Simulation summary

Q: What does hybrid DFT (HSE06) give for ScPd₅As (scandium palladium arsenide) (P4/mmm)?
A: The lowest ω_opt(Γ) (< 0 if imaginary) is 96.64 cm-1.

Q: What does DFT (r2SCAN) give for AlHfNbO6 (P-31c)?
A: The lowest ω_opt(Γ) (< 0 if imaginary) is -46.18 cm-1, the ε∞ (isotropic average) is 4.763, the mean long-wavelength refractive index is 2.182 and the Δn (ne − no) is -0.308.

Q: What does PET-OMat-S (machine-learned potential) give for the Pd-Au compound Pd₂Au (I4/mmm)?
A: The lowest ω_opt(Γ) (< 0 if imaginary) is 89.17 cm-1.

Q: What does vdW-DF2 give for SrAg2Se2 (P-3m1)?
A: The lowest ω_opt(Γ) (< 0 if imaginary) is 45.21 cm-1.